DFT results

When NiGe2 (C2/m) (-1.5% uniaxial strain along [100]) is calculated with DFT (PBEsol), the volume is 14.7 Å³ per atom.
When In6MoO12 (R-3, No. 148) is calculated with MS1, the mean electron mass is 0.27 electron masses.
When InGa6P3As4 (R3m, No. 160) (+3% biaxial strain in the (0001) plane, other dimensions held) is calculated with DFT (r2SCAN), the hole mass (harmonic mean over directions) is 0.131 m_e, the energy relative to the unstrained cell is 21.76 meV/atom and the mean in-plane stress, positive in tension is 4.924 GPa.
We ran DFT (r2SCAN) on TiNiAl (P6_3/mmc, No. 194) and found that its volume is 13.7 Å³ per atom.
We ran hybrid DFT (HSE06) on Pb3Mg3SSe5 (P3m1) and found that its energy of formation is -0.96 eV per atom.
We ran rVV10 on C4H6N2Se2Ge (Pmmn, No. 59) (remark: doubtful: it relaxed to a cell whose proportions differ from the given one's by over 8%) and found that its volume is 13.9 Å³ per atom.
We ran DFT (r2SCAN) on KNaMnH6 (P4/nmm, No. 129) and found that its largest spin moment on one atom is 2.353 μB.
We ran DFT (PBEsol) on MnFe4PdPt2 (Pmmm, No. 47) and found that its net moment is 1.94 μB per atom.